monoclinic Al2ScGaO6 (No. 8) | SevenNet-l3i5 (machine-learned potential) (remark: doubtful: the cell and its end members may not have kept one structure) | mixing energy relative to AlGaO3 and AlScO3 in the C2/m structure: 45.43 meV atom⁻¹